Computed values

formula & space group & method & E_inv (r2SCAN, negative for inverted bands) [eV] \\
\hline
K2AgBi & No. 63 & r²SCAN with spin-orbit coupling & 1.24 \\
La2BiN & No. 129 & r²SCAN with spin-orbit coupling & -0.22 \\
LiBa2LaPb2 & No. 115 & r²SCAN with spin-orbit coupling & -0.14 \\
Li2BaGe & No. 59 & r²SCAN with spin-orbit coupling & 0.69 \\